Calculated properties

andalusite (Al₂SiO₅) was studied in r²SCAN, where its Fröhlich effective mass for holes equals 4.1 m_e and its Fröhlich effective mass for electrons equals 0.47 m_e.
Within r²SCAN, CdGaSbTe (space group R3m) is found to have a Fröhlich effective mass for holes of 0.28 m_e and a Fröhlich effective mass for electrons of 0.032 m_e.
Within r²SCAN, tetragonal Ga₄InCuSe₈ (space group P4̄2m, no. 111) is found to have a Fröhlich effective mass for holes of 1.9 m_e and a Fröhlich effective mass for electrons of 0.14 m_e.
Within r²SCAN, trigonal Pd₃P₂S₈ (space group P3̄m1, no. 164) is found to have a Fröhlich effective mass for holes of 1.7 m_e and a Fröhlich effective mass for electrons of 1.2 m_e.
MgTm₂Se₄ spinel was studied in r²SCAN, where its Fröhlich effective mass for holes equals 0.82 m_e and its Fröhlich effective mass for electrons equals 0.38 m_e.
enargite-type Cu₃PSe₄ was studied in r²SCAN, where its Fröhlich effective mass for holes equals 0.54 m_e and its Fröhlich effective mass for electrons equals 0.089 m_e.
Within r²SCAN, hexagonal Dy₂O₃ is found to have a Fröhlich effective mass for holes of 1.1 m_e and a Fröhlich effective mass for electrons of 0.78 m_e.
Within r²SCAN, MgBe2Se3 (space group Cc) is found to have a Fröhlich effective mass for holes of 0.90 m_e and a Fröhlich effective mass for electrons of 0.39 m_e.